Computed values

| crystal | space group | system | theory | remark | result |
|---|---|---|---|---|---|
| Si | - | gallium on a lattice site next to a sodium interstitial defect, charge 0, atom: Si with 3 Si at 2.34 to 2.42 Å, 1 Ga at 2.47 Å and 1 Na at 2.76 Å, 2.5 Å from the defect | r²SCAN ΔSCF | such values missed their lab check; one k-point can split like atoms by about 0.3 eV; the frozen core may make Si's shifts 10 to 20% too large | Si 2p binding energy shift with respect to the pristine bulk -0.32 eV; initial-state contribution to the Si 2p core-level shift relative to the perfect crystal -0.27 eV; final-state contribution to the Si 2p core-level shift relative to the perfect crystal -0.05 eV |
| CHC-covered Ni(111) | - | in-plane cell area 0.85 nm² | rev-vdW-DF2 | the surface itself rearranges | work function for an areal density of 8.3 adsorbates per nm² 3.91 eV; layer-averaged Bader charge of the adsorbates at a surface density of 8.3 nm⁻² -0.59 e; work function for an areal density of 9.4 adsorbates per nm² 3.77 eV; layer-averaged Bader charge of the adsorbates at a surface density of 9.4 nm⁻² -0.53 e |
| InGaZnO₄ in the amorphous state | - | Ga atom (bonded to 5 O at 1.85 to 2.02 Å), non-defective cell, melt-quench realization 6 | HSE06 on r²SCAN geometries | such values missed their lab check; a learned potential made the glass | quadrupole interaction constant C_Q of the ⁷¹Ga nucleus -8.6 MHz |
| a free-standing (011) film of 8 cation layers cut from polar orthorhombic (Pca21) ZrO2 | - | polar axis c, with 2 × (O replaced by 2 F) on each face per 38 Å² cell | r²SCAN+rVV10 | not checked against measurements; it may have no barrier to the lower form; only metastable; the k-mesh can miss a band edge | IE (positive polar face) 8.32 eV; IP (P⁻ surface) 9.78 eV; depth of the conduction band minimum below the vacuum level of the positive polar face 4.87 eV; electron affinity (negative polarization face) 6.33 eV; calculated band gap (counting any surface states) 3.5 eV |
| organosilicate glass (SiCOH) with CH3/Si = 1 (Si₂₂C₂₂O₃₃H₆₆ model) | - | reaction Si-CH3 + HF → Si-F + CH4 of one molecule with one Si-CH3 bond, in the TS for one 1.86 Å bond picked for low TS energy, with 2 O and 2 C on the attacked Si and 3 H and 1 Si on the leaving C, whose other bonds make 110°, 111° and 112° with the reacting bond | r²SCAN+rVV10 | the glass is a bond-switching model | imaginary vibrational frequency with the remaining glass atoms frozen 642 cm-1; Si–C distance for the scissile bond (attacked to departing atom) 2.12 angstrom; interatomic distance from the attacked Si center to the F of the reacting molecule 2.04 angstrom; distance between the attacking molecule's fluorine and the transferring hydrogen 1.26 angstrom; distance between the leaving C and the transferred H 1.28 angstrom |
| the reaction CH3C(C)CHC(C)CH3* → CH3C(C)CH* + CH3CC* on Ru(0001) precovered with 2.0 CN per nm² | - | 1.02 nm² cell | optB88-vdW//rev-vdW-DF2 | not checked against measurements | ΔE of reaction with adsorbates at infinite separation 0.60 eV |
| LiRh₃ | Imm2 | relaxed using the r2SCAN functional, a the shortest axis and b the longest | HSE06 + Boltzmann transport with a constant mean free path | the same calculation in r2SCAN missed its lab check; so anisotropic that a polycrystal's value can lie far from the mean | ordinary R_H (B ∥ a, B → 0, 295 K) 0.692 ×10⁻¹⁰ m³/C; ordinary R_H at 295 K (H ∥ b, low-field limit, negative if electron-like) 0.547 ×10⁻¹⁰ m³/C; ordinary part of the weak-field Hall coefficient at 295 K for H//c (R_H < 0 if electron-like) 1.46 ×10⁻¹⁰ m³/C; direction-averaged ordinary low-field Hall coefficient R_H at 295 K (negative for electrons) 0.899 ×10⁻¹⁰ m³/C |
| solution-phase reaction H₂O + Zr(OH)₃(NH₂) → NH₃ + Zr(OH)₄ (solvent: water) | - | 1 molar in pure water, molecules treated as undissociated, explicit solvent omitted | r²SCAN-D4/SMD//B3LYP-D4 | checked against only a few measurements | Gibbs free energy of reaction at 25 °C -62.1 kJ/mol |
| isolated neutral Ru–Rh atom pair | - | unrestricted formalism, lowest electronic state obtained | scalar-relativistic r²SCAN | - | number of unpaired electrons (n_α − n_β) at r = 0.8 Å 3; number of unpaired electrons (n_α − n_β) at r = 0.9 Å 3; number of unpaired electrons (n_α − n_β) at r = 1.1 Å 1; number of unpaired electrons (n_α − n_β) at r = 1.2 Å 1; number of unpaired electrons (n_α − n_β) at r = 1.3 Å 1; number of unpaired electrons (n_α − n_β) at r = 1.4 Å 1 |
| interstitial oxygen near the interface between amorphous Al₂O₃ and the underlying amorphous InGaZnO₄ | - | 3.9 Å into the amorphous InGaZnO4 from interface 1, bonded to 1 Ga + 2 O at charge +2, bonded to 1 Ga + 2 In at charge -2 | HSE06 | one site in one model; its depth differs with its charge | total spin moment in charge state +1 1 μ_B; distance from the O atom to its nearest bonded neighbour, O, charge state +1 1.296 angstrom; partial charge of the oxygen atom from intrinsic atomic orbitals, charge state +1 -0.20 e; highest Hirshfeld atomic spin density, on O, q = +1 0.47 μ_B |
| N dangling bond (backed by two Si) near the interface of Si₃N₄ on Si(001) | - | 0.4 Å from interface 1 on the amorphous Si₃N₄ side | HISS | one site in one model; shallow levels aren't counted; the defect moves or rebonds away from this site | preferred charge state for a Fermi level at the Si valence-band edge 1 e; most stable charge state for a Fermi level at the Si conduction-band edge -1 e |
| 4H-SiC | P63mc | interstitial B, net spin 1 μB at charge +2 and 0 μB at charge +1 | HSE06 | - | (+1/+2) CTL above the VBM 1.48 eV; (+1/+2) CTL below the CBM 1.66 eV |